Computed values

With r2SCAN, we obtain for Ga8Al2AsPSb8 (space group Cm) an average nearest-neighbor distance around As (CN = 4) of 2.556 angstrom and an average nearest-neighbor distance around P (CN = 4) of 2.487 angstrom.

Calculations on In₂Al₁₀P₄Bi₃As₅ (space group P1, no. 1) with PBEsol yield an average nearest-neighbor distance around As (CN = 4) of 2.497 angstrom.

With r2SCAN, we obtain for Rb₂Cs₂Au₈As₃P (space group C222, no. 21) an average nearest-neighbor distance around As (CN = 4) of 2.438 angstrom.

Calculations on LaCu₂AsP (space group Cmcm, no. 63) with r2SCAN yield an average nearest-neighbor distance around As (CN = 4) of 2.463 angstrom.

With r2SCAN, we obtain for In₅SnSbAs₂Te (space group P1, no. 1) an average nearest-neighbor distance around As (CN = 4) of 2.669 angstrom.

With r2SCAN, we obtain for Rb3Na6Sb2AsO12 (space group I222) an average nearest-neighbor distance around As (CN = 4) of 1.712 angstrom.

Calculations on Ga8N2AsP3Sb2 (space group C2) with HSE06 yield an average nearest-neighbor distance around As (CN = 4) of 2.446 angstrom and an average nearest-neighbor distance around P (CN = 4) of 2.381 angstrom.

With HSE06+D3, we obtain for Li₄H₁₆As₃PC₄O₁₂ (space group P1, no. 1) an average nearest-neighbor distance around As (CN = 4) of 1.746 angstrom.

With r2SCAN, we obtain for Ag₂SbAsSe₂ (space group Pmn2₁, no. 31) an average nearest-neighbor distance around As (CN = 4) of 2.613 angstrom.

With r2SCAN, we obtain for In₆P₄SbAs (space group Pm, no. 6) an average nearest-neighbor distance around As (CN = 4) of 2.631 angstrom and an average nearest-neighbor distance around Sb (CN = 4) of 2.775 angstrom.

Calculations on Ga₂Al₈P₄Sb₅As (space group C2, no. 5) with HSE06 yield an average nearest-neighbor distance around As (CN = 4) of 2.470 angstrom and an average nearest-neighbor distance around Sb (CN = 4) of 2.618 angstrom.

Calculations on Al₃AsP₂ (space group Cc, no. 9) with PBEsol yield an average nearest-neighbor distance around As (CN = 4) of 2.448 angstrom and an average nearest-neighbor distance around P (CN = 4) of 2.374 angstrom.